First-principles data

| compound | symmetry | case | functional | remark | result |
|---|---|---|---|---|---|
| InN | - | B atom occupying an In lattice site, 1×10²⁰ defects per cm³ in the +1 charge state, 1 unpaired spin each, B displaced from the lattice site, without phonon-carrier scattering | HSE06 (partly with r²SCAN force constants) + T-matrix and Boltzmann transport | the same calculation in r2SCAN missed its lab check on dopants that give free carriers; the defect's scattering is probably a little low; leaves out scattering by the defect's spin or reorientation; from a small supercell, whose images affect the defect strongly | mean phonon-defect scattering rate from the force-constant change alone (0.5 THz) 0.030 ns⁻¹; mean phonon-defect scattering rate from the force-constant change alone (1 THz) 0.49 ns⁻¹; mean phonon-defect scattering rate from the force-constant change alone (1.5 THz) 3.0 ns⁻¹; mean phonon-defect scattering rate from the force-constant change alone (2 THz) 14 ns⁻¹; mean phonon-defect scattering rate from the force-constant change alone (3 THz) 67 ns⁻¹; mean phonon-defect scattering rate from the force-constant change alone (4 THz) 72 ns⁻¹ |
| amorphous InGaZnO4 with 6.9 OH per nm² | - | O atom (in C8H19N2OW; bonded to H and W; accepting an H bond from O) of the adsorbed product of the step O-W(NtBu)2(NMe2)* + H2O → O-W(NtBu)2(OH)* + HNMe2 (earlier: W(NtBu)2(NMe2)2 binds at O-H and loses NMe2 as HNMe2), coverage 0.86 per nm² | HSE06 ΔSCF on r²SCAN+rVV10 geometries | its lab check passed, but had no case like this; one small patch, and a learned potential made the glass; the surface is metastable, as it has a lower form; the product may have lower forms | core-level O 1s binding energy (from the vacuum level of the adsorbate-free surface, calibrated to one measured line) 536.61 eV; core-level O 1s binding-energy shift (relative to the substrate's own line) 2.08 eV |
| •Al≡N3 dangling bond with the Al replaced by Ge, near the interface of Si3N4 on polar-face Al0.25Ga0.75N | - | in Al0.25Ga0.75N, 0.7 Å from the metal-polar Al0.25Ga0.75N(0001)/Si3N4 interface (no. 1) | TASK | one site in one model; the same calculation in HSE06 missed its lab check | transition level above valence band of Al0.25Ga0.75N (+1/0) 1.19 eV |
| non-crystalline In-Zn oxide of metal composition In:Zn = 1:5 | - | O atom (bonded to 4 Zn; 3.34 Å from the defect) at an O vacancy (charge 0; the missing O was bonded to 1 In and 3 Zn; nearest metals Zn at 1.7 Å, In at 1.8 Å, Zn at 2.1 Å, Zn at 2.2 Å and Zn at 3.2 Å) | HSE06 on r²SCAN geometries | such values missed their lab check; a learned potential made the glass; includes a lasting rearrangement of the glass; the sign means little, as η is near 1 | quadrupole coupling C_Q of ¹⁷O 3.29 MHz |
| amorphous HfO2 with 6.7 OH groups/nm² | - | O atom (in a molecule with no bond to the surface; bonded to C; one of 6 alike) of intact adsorbed Mo(CO)6, 0.84 nm⁻² coverage | r²SCAN+rVV10 | one small patch, and a learned potential made the glass | bond length O-C 1.14 Å; height above the adsorbate-free surface's top heavy atom -1.5 Å |
| Hf2Si2O5N2 glass | - | reaction Si-O + NH3 → Si-NH2 + H-O of one molecule with one Si-O bond, at one 1.59 Å bond picked for a low transition state, with the attacked Si bonded to 3 O and 1 N, and the leaving O to 1 Si and 1 Hf at an angle of 132° to the bond, before the molecule comes | r²SCAN+rVV10 | a learned potential made the glass | Bader charge of the attacked Si 3.21 e; Bader charge of the leaving O -1.50 e |
| NTi | Fm-3m, #225 | sulfur atoms randomly occupying nitrogen lattice sites, concentration 24% on the nitrogen sublattice, 12.0 per 100 sites overall | r²SCAN on PBEsol geometries | - | density of states at the Fermi level 0.46 states/(eV atom) |
| gaseous Ni(OH)(dmamp) | - | name: (1-dimethylamino-2-methyl-2-propoxo)(hydroxo)nickel | ωB97M-V//ωB97X-D3(BJ) | - | change in the anion's energy on relaxing from the neutral's geometry -0.27 eV |